Calculated properties

HfTiO4 in I-4m2, +1.5% biaxial strain in the (001) plane, other dimensions held by GGA-PBE -> energy relative to the unstrained cell 7.332 meV/atom, mean in-plane stress, positive in tension 6.204 GPa
10H-zinc monosulfide, +3% biaxial strain parallel to (10-10) by GGA-PBE -> lattice constant c 32.39 Å, density 3.865 g/cm³, mean distance to the nearest neighbour 2.367 Å, shortest distance from S to its first shell of neighbours 2.366 Å, longest distance from S to its first shell of neighbours 2.409 Å, strain normal to the (10-10) plane -2.183 %; vs observed: unstrained ZnS (wurtzite 10H, P63mc): a = 3.824, c = 31.2 Å; unstrained ZnS (wurtzite, P63mc): density 4088 kg/m³ (298 K)
ZnSiO3 (zinc metasilicate) in C2/m, monoclinic, uniaxial strain ∥ [010]: +3% by r²SCAN -> energy relative to the unstrained cell 7.871 meV/atom, uniaxial stress, positive in tension 8.649 GPa
Pt2Ge in P63/mmc, hexagonal by GGA-PBE -> energy of formation -0.22 eV/atom
ordered Sn0.5Si0.5O2 in Cmmm, orthorhombic by GGA-PBE (remark: without LO-TO splitting) -> top optical phonon 802 cm-1
ordered Hg0.5Zn0.5S in P3m1, trigonal by PBE+U -> mean electron mass 0.06 m_e
ordered HgSe0.5Te0.5 in P3m1, trigonal by rev-vdW-DF2 -> volume 33.9 Å³/atom
Bi4PO4I in C2/m, monoclinic, -2% biaxial strain parallel to (010) by PBE+D3 (remark: doubtful: the gap is so narrow that the bands may be crossed or inverted) -> calculated smallest direct gap 0.071 eV